Task: estimate the BEEF-vdW result for CuFeBr3I (space group P1).
Answer: largest atomic spin magnetic moment 3.546 μB

Q: What does r2SCAN give for lead niobium oxide (PbNbO3) (space group Pm-3m)?
A: The N(E) within ~0.4 eV of EF is 0.402 states/eV per atom.

Task: estimate the SCAN+rVV10 result for V_Ti[0] (site 1 of 2) in calcium titanium oxide (CaTi4O8) (space group R-3m) (26-atom cell, from the pure elements) (remark: doubtful: it includes the strain energy of another functional's geometry).
Answer: formation energy E_f 7.8 eV

Q: What does r2SCAN give for the (111) surface of Ca2Rh6B (space group Fm-3m) (4.7 Å film)?
A: The surface formation energy is 1.6 J/m^2.

Q: What does r2SCAN give for Sb substituting for Ge in Cu2Sb-type MnAlGe (space group P4/nmm) (1 in 8)?
A: The cell parameter a is 3.914 angstrom, the c is 6.009 angstrom, the ⟨dNN⟩ (dopant site, 9-fold coordination) is 2.757 angstrom and the relative change in volume per atom is 3.444 %.

Q: What does MACE-MPA-0 (machine-learned potential) give for V_In[0] (site 5 of 6) in In6PAs4Sb (space group P3m1) (36-atom cell, from the pure elements)?
A: The formation energy E_f is 0.9 eV.

Q: What does MACE-MPA-0 (machine-learned potential) give for Ga substituting for Ge (site 2 of 2) in CdZnGe2As4 (space group I-4) (1 in 8)?
A: The substitutional energy is -0.5 eV.

Task: estimate the PBEsol result for the (100) surface of CaPd4Bi2 intermetallic (space group P4_2/mnm) (12.0 Å film).
Answer: work function φ 3.6 eV

Task: estimate the r2SCAN result for Cu_Zn in lithium zinc gallium oxide (LiZn2GaO4) (space group I-42m) (1 in 8).
Answer: total magnetization of the cell 1 μB

Q: What does PET-OMat-S (machine-learned potential) give for molybdenum tungsten nitride (Mo3W5N8) (space group C2/m)?
A: The Voigt–Reuss–Hill shear modulus is 205.3 GPa, the isotropic Young's modulus in the Voigt–Reuss–Hill (VRH) scheme is 521.5 GPa, the max. Γ phonon freq. (computed cell) is 596.9 cm^-1, the alloy formation enthalpy from the P63/mmc parent compounds MoN and WN is 3.229 meV per atom, the VRH Poisson's ratio is 0.270 and the isotropic aggregate VP is 6.966 km/s.

Q: What does HSE06 give for barium vanadium nitride (Ba2VN3) (space group Cmcm)?
A: The theoretical maximum bandgap in the neighbourhood of the Fermi energy is 1.798 eV and the theoretical HOMO-LUMO gap is 1.798 eV.

Task: estimate the HSE06 result for the (010) surface of Pb2CdSSe2 (space group Imm2) (8.9 Å film).
Answer: electron affinity (EA) 3.3 eV